Compound	Symmetry	System	Functional	Remark	Result
monoclinic AuCu3Ge4	No. 10	-	PET-OMAD-S (machine-learned potential)	-	formation energy from the elements 0.04 eV/atom
MgZn5Se6	P3m1	-0.8% biaxial strain in the (10-10) plane	DFT (LDA)	-	total energy per atom referenced to zero strain 1.126 meV per atom; mean biaxial stress (tension positive) -0.927 GPa
rhombohedral copper gallium oxide	No. 160	+2.4% biaxial strain parallel to (10-10)	revPBE	-	mean density of states in a window of roughly ±0.2 eV centred on EF 0.337 states/eV per atom; ⟨vF⟩ 1.705 10⁵ m/s
Co11Zn6B6	Pmmm	-	DFT-PBE	-	highest spin magnetic moment among all atomic sites 0.000 μ_B
Na6VWO8	P2	-	PET-OMat-S (machine-learned potential)	-	frequency of the lowest Γ-point optical mode (negative values denote imaginary frequencies) -270.0 cm-1
SnGe3	P-3m1	+1.5% biaxial strain in the (0001) plane	GFN1-xTB (tight binding)	-	atomic volume 26.8 Å^3/atom
orthorhombic SnSi2O6	No. 21	external pressure of 4 GPa	rigid-ion Morse (force field)	-	atomic volume 16.2 Å^3/atom
rhombohedral Ru4GeC3	No. 160	-	PET-MAD-S 1.6 (machine-learned potential)	doubtful: it relaxed to a cell whose proportions differ from the given one's by over 8%	frequency of the lowest Γ-point optical mode (negative values denote imaginary frequencies) 93.58 cm-1